DFT results

Task: estimate the DFT-HSE06 result for PtSnSe (100) in Pca2_1 (slab thickness = 12.5 Å).
Answer: E_vac − E_CBM 4.58 eV

Q: What does DFT (LDA) give for a neutral vacant niobium site (Va(Nb)) (site 1 of 2) in TaNb2MoS8 in Pmm2 (24-atom supercell, elemental reference states) (remark: doubtful: it includes the strain energy of another functional's geometry)?
A: The energy of formation is 6.03 eV.

Q: What does DFT-HSE06 give for P substituting for O (3-fold site) in Bi12SnO20 in I23 (1 in 20)?
A: The computed E_LUMO − E_HOMO is 1.362 eV, the total spin moment m_s of the cell is 1 μB and the highest spin magnetic moment among all atomic sites is 0.582 μB.

Q: What does DFT-HSE06 give for a neutral vacant yttrium site (Va(Y)) in YAgAl in P31m (cell size N_atoms = 54)?
A: The density of electronic states g(E) within roughly 0.4 eV on either side of the Fermi level is 0.459 states/eV per atom.